crystal & symmetry & case & method & remark & result \\
\hline
wurtzite AlN & P6_3mc & pair made of Ga substituting for Al and O substituting for N, in the q = -1 charge state & DFT-r2SCAN & such values missed their lab check, which had only other elements & initial-state Al 2p binding-energy shift from the perfect crystal (one atom 5.1 Å from the defect's centre) -0.56 eV \\
corundum (Al2O3) & - & Ru in an interstitial position, in the q = +2 charge state & DFT-r2SCAN & such values missed their lab check, which had only other elements & initial-state Al 2p binding-energy shift from the perfect crystal (mean over 2 atoms 2.3 Å from the defect's centre) 1.13 eV; initial-state Al 2p binding-energy shift from the perfect crystal (mean over 6 atoms 2.9 Å from the defect's centre) 0.86 eV \\